Computed values

r2SCAN+rVV10 predicts that bilayer Cu3Se2O6Cl2 (remark: this method failed a lab check: normal stiffness) has a normal traction–separation stiffness of 50.8 GPa/nm. r2SCAN+rVV10 predicts that trigonal Se(10-10) on hexagonal ZnO(10-10) has a work of separation per unit area of 0.536 J/m2, a minimum interfacial distance of 2.64 angstrom and an interface dipole of -0.846 eV. HSE06 + spin-orbit coupling gives Hg0.4375Cd0.1875Mg0.375Te/Hg0.5Zn0.0625Cd0.4375Te on CdTe(110) an electron barrier from the first layer into the second layer of -0.373 eV, a hole barrier from the first layer into the second layer of -0.243 eV, a calculated band gap E_g of the first layer of 1.04 eV and a calculated band gap E_g of the second layer of 0.425 eV. r2SCAN+rVV10 with HSE06 band edges predicts that I4/m Ba2CaWO6(110) on Fm-3m BaO(100) has a hole barrier from the film into the substrate of -0.279 eV and an electron barrier from the substrate into the film of 0.740 eV. r2SCAN+rVV10 with HSE06 band edges predicts that an α-MoGe2(101) contact on rhombohedral GeTe(11-20) (remark: this method failed a lab check: a barrier's change between two metals on one substrate) has an n-type Schottky barrier of 0.819 eV. r2SCAN+rVV10 predicts that hexagonal NbN(10-10) on cubic AlAs(110) has a minimum interfacial distance of 1.91 angstrom and an interface dipole of 0.742 eV. r²SCAN gives Ge-doped Cu at 600 K a free energy of solute segregation to grain boundaries of -0.389 eV, an E_seg at the most stable site of -0.565 eV and a volume increase per atom of solute in solid solution of 3.68 Å3. r2SCAN+rVV10 predicts that P63/mmc Ti3Al(0001) on P4/nmm LaOF(100), fit 2 (remark: this method failed a lab check: work of separation) has a work of separation per unit area of 1.50 J/m2.